Computed values

ωB97M-V//r²SCAN+rVV10 gives the reaction O-[C3H9Si]* + HfCl4 → O-HfCl3* + [C3H9Si]Cl at a full inhibitor layer of (dimethylamino)trimethylsilane (bound by SiMe3(NMe2) + H* → SiC3H9* + C2H7N; 2.8 per nm²) on amorphous SiO2 with 4.1 OH per 100 Å² of surface (1.45 nm² supercell) (remark: not checked against measurements; one patch of a glass that a learned potential made; the slab has a lower form) a transition-state level, with the zero of energy at the separated reactants of 0.56 eV, a reaction barrier from the adsorbed state of 1.18 eV, a reaction energy from the separated reactants to the adsorbed products of -1.15 eV and a reaction energy including product desorption, relative to the separated reactants of -0.32 eV.
r²SCAN+rVV10 predicts that the reaction [C6H5N]H* + HfCl4 → [C6H5N]HfCl3* + HCl at a full inhibitor layer of aniline (bound by aniline → C6H6N* + ½ H2; 4.5 per nm²), less one molecule per cell, on pristine TiN(100) (1.78 nm² supercell) (remark: not checked against measurements; from a constrained structure, not a true saddle; the products lie above the transition state) has a transition-state level, with the zero of energy at the separated reactants of 0.43 eV.
r²SCAN+rVV10 predicts that the reaction Hf(MeCp)2Me(OMe) → C14H19HfO* + H* (by C-H scission; Hf(MeCp)2Me(OMe) = methoxo(methyl)bis(methylcyclopentadienyl)hafnium) at a full inhibitor layer of pyridine (bound by pyridine → C5H4N* + ½ H2; 4.7 per nm²) on bare W(110) (1.48 nm² cell) (remark: not checked against measurements; the inhibitors move aside, over an unknown barrier) has a transition-state level, with the zero of energy at the separated reactants of 2.05 eV, a reaction barrier from the adsorbed state of 2.76 eV and a shift of the transition-state energy by the inhibitor, inhibited less uninhibited surface, each at its best site of 4.99 eV.
HSE06-D3(BJ)//r²SCAN+rVV10 predicts that the reaction O-H* + Ru(EtCp)2 → O-Ru(EtCp)* + EtCpH (Ru(EtCp)2 = bis(ethylcyclopentadienyl)ruthenium) at a full inhibitor layer of bis(dimethylamino)dimethylsilane (bound by SiMe2(NMe2)2 + H* → SiC4H12N* + C2H7N; 2.3 per nm²), less one molecule per cell, on hydroxylated monoclinic ZrO2(-111), with 4.5 bridging OH per nm² (1.33 nm² cell) (remark: not checked against measurements) has a transition-state level, with the zero of energy at the separated reactants of 1.55 eV, a reaction barrier from the adsorbed state of 2.91 eV, a shift of the transition-state energy by the inhibitor, inhibited less uninhibited surface, each at its best site of 0.77 eV, a reaction energy from the separated reactants to the adsorbed products of 0.72 eV and a reaction energy including product desorption, relative to the separated reactants of 0.81 eV.
optB88-vdW//r²SCAN+rVV10 predicts that the reaction RuCpEt(CO)2 → C9H9O2Ru* + H* (by C-H scission; RuCpEt(CO)2 = dicarbonyl(cyclopentadienyl)(ethyl)ruthenium) at a full inhibitor layer of butanethiol (bound by BuSH → C4H9S* + ½ H2; 5.7 per nm²) on bare Ru(0001) (1.57 nm² cell) (remark: not checked against measurements; from a constrained structure, not a true saddle; the inhibitors move aside, over an unknown barrier) has a transition-state level, with the zero of energy at the separated reactants of 5.06 eV, a reaction barrier from the adsorbed state of 5.55 eV and a shift of the transition-state energy by the inhibitor, inhibited less uninhibited surface, each at its best site of 7.28 eV.
r²SCAN+rVV10 predicts that the reaction [C4H11O3Si]* + Mo(CO)6 → [C4H11O3Si]Mo(CO)5* + CO at a full inhibitor layer of butyltrihydroxysilane (bound by Si(nBu)(OH)3 + NH2* → SiC4H11O3* + NH3; 3.4 per nm²), less one molecule per cell, on amorphous Si3N4 with 4.3 NH2 and 4.3 NH per nm² (1.16 nm² cell) (remark: not checked against measurements; an unconfirmed saddle; its edge-sharing tetrahedra may be unusually reactive; one patch of a glass that a learned potential made; the reference layer relaxed to a lower form; the slab has a lower form) has a transition-state level, with the zero of energy at the separated reactants of 0.57 eV and a reaction barrier from the adsorbed state of 1.39 eV.
optB88-vdW//r²SCAN+rVV10 predicts that the reaction O-H* + Ru(tmm)(CO)3 → O-Ru(CO)3(tmm·H)* (Ru(tmm)(CO)3 = tricarbonyl(trimethylenemethane)ruthenium) at a full inhibitor layer of butylphosphonic acid (bound by BuPO3H2 + OH* → PC4H10O3* + H2O; 3.4 per nm²), less one molecule per cell, on amorphous TiO2 with 4.1 OH per 100 Å² of surface (1.46 nm² supercell) (remark: not checked against measurements; a higher saddle may lie on the way; a lower path may exist; from a constrained structure, not a true saddle; one patch of a glass that a learned potential made; the reference layer relaxed to a lower form) has a transition-state level, with the zero of energy at the separated reactants of 2.07 eV, a reaction barrier from the adsorbed state of 2.78 eV and a shift of the transition-state energy by the inhibitor, inhibited less uninhibited surface, each at its best site of 1.97 eV.
optB88-vdW//r²SCAN+rVV10 predicts that the reaction O-H* + Ru(tmm)(CO)3 → O-Ru(CO)3(tmm·H)* (Ru(tmm)(CO)3 = tricarbonyl(trimethylenemethane)ruthenium) at a full inhibitor layer of (dimethylamino)trimethylsilane (bound by SiMe3(NMe2) + H* → SiC3H9* + C2H7N; 2.7 per nm²), less one molecule per cell, on amorphous Al2O3 with 7.2 OH per 100 Å² of surface (1.11 nm² supercell) (remark: not checked against measurements; one patch of a glass that a learned potential made; the slab has a lower form) has a transition-state level, with the zero of energy at the separated reactants of 0.30 eV, a reaction barrier from the adsorbed state of 1.25 eV, a shift of the transition-state energy by the inhibitor, inhibited less uninhibited surface, each at its best site of -0.09 eV and a reaction energy from the separated reactants to the adsorbed products of -0.75 eV.
optB88-vdW//r²SCAN+rVV10 gives the reaction [C2H3O2]* + HfI4 → I* + [C2H3O2]HfI3* at a full inhibitor layer of acetic acid (bound by AcOH → C2H3O2* + ½ H2; 6.7 per nm²) on bare Cu(111) surface (1.48 nm² supercell) (remark: not checked against measurements; the top may be a constrained point on the way into the layer) a transition-state level, with the zero of energy at the separated reactants of -0.26 eV and a reaction barrier from the adsorbed state of 0.32 eV.
optB88-vdW//r²SCAN+rVV10 gives the reaction [C5H13O2Si]* + Ru(EtCp)2 → EtCp* + [C5H13O2Si]Ru(EtCp)* (Ru(EtCp)2 = bis(ethylcyclopentadienyl)ruthenium) at a full inhibitor layer of trimethoxy(propyl)silane (bound by Si(nPr)(OMe)3 + H* → SiC5H13O2* + CH4O; 2.5 per nm²) on amorphous HfO2 with 6.7 OH per 100 Å² of surface (1.19 nm² supercell) (remark: not checked against measurements; from a constrained structure, not a true saddle; one patch of a glass that a learned potential made) a transition-state level, with the zero of energy at the separated reactants of 4.09 eV and a reaction barrier from the adsorbed state of 5.06 eV.
RPBE//r²SCAN+rVV10 predicts that the etch step (*Ge)GeCl3 + Cl(g) → *Ge• + GeCl4(g) (Cl• breaking the last Ge-Ge back bond; once the site has reacted with 2 Cl2) on Ge(100)-(2×1), with one Cl on each dimer atom (1.28 nm² cell) (remark: r2SCAN+rVV10 missed its lab check on barriers; includes the strain of a crowded layer; semilocal DFT tends to lower or remove radicals' barriers; without the halogen atom's spin-orbit coupling) has a relative energy of the transition state, with the separated reactants as zero of 0.28 eV.
rev-vdW-DF2//r²SCAN+rVV10 gives the reaction MoO2Cl2 → MoO2Cl* + Cl* at a full inhibitor layer of 3-hexyne (bound by hexyne → C6H9* + ½ H2; 3.0 per nm²), less one molecule per cell, on bare Pt(111) surface (1.67 nm² supercell) (remark: not checked against measurements; from a constrained structure, not a true saddle) a transition-state level, with the zero of energy at the separated reactants of -0.93 eV, a reaction barrier from the adsorbed state of 0.19 eV and a shift of the transition-state energy by the inhibitor, inhibited less uninhibited surface, each at its best site of 0.16 eV.